According to HSE06 ΔSCF on r²SCAN+rVV10 geometries, a surface Ga atom (bonded to 3 O, and to N of the adsorbate; 0.1 Å below the adsorbate-free surface's top heavy atom) beside the adsorbed product of the step NH3 → NH2* + H* (NH3 dissociates at a bond to H) on pristine β-Ga2O3(010) (coverage 0.73 per nm²) (remark: its lab check passed, but had no case like this; the surface is metastable, as it has a lower form; the product may have lower forms) has a Ga 2p3/2 CLS relative to the substrate component of 0.72 eV.